Calculated properties

CH₃OH* → CH₂OH* + H* on Rh(111) precovered with 11.9 F/nm² (1.01 nm² surface supercell) was studied in harmonic transition-state theory on optB88-vdW//rev-vdW-DF2 (remark: the same calculation in rev-vdW-DF2 missed its lab check on clean surfaces' barriers; includes a transfer of charge that depends on the cell, and is probably overstated; the barrier may be too high, as the path starts above the reactants' lowest state; only an estimate, as no saddle converged), where its log₁₀(k_−1/s⁻¹), reverse step, per site with θ = 1 for each reacting adsorbate, T = 300 °C equals 2.0. the surface step N₂H₄* + F* → NH₂NH* + HF* on the (100) face of iridium was studied in harmonic transition-state theory on rev-vdW-DF2 (remark: this method missed its lab check on barriers), where its log₁₀(k_−1/s⁻¹), reverse step, per site with θ = 1 for each reacting adsorbate, T = 300 °C equals 10.5. the surface reaction RuCl₂(CO)₃(ads) + BH₂(ads) → RuCl(CO)₃(ads) + BH₂Cl(ads) on Ru(0001) was studied in harmonic transition-state theory on rev-vdW-DF2 (remark: this method missed its lab check on barriers; a ligand is bound by another atom than usual; only an estimate, as no saddle converged), where its log₁₀(k_−1/s⁻¹), reverse step, per site with θ = 1 for each reacting adsorbate, T = 300 °C equals 5.8.